Calculated properties

At the PBE level, CuBiF4 (copper bismuth fluoride) in R-3m (remark: doubtful) shows a harmonic average of the effective mass of holes over crystal directions of 7.173 m_e.
According to PBEsol, LiAgAsCl in Pmmn has a formation energy from the elements of -0.65 eV/atom.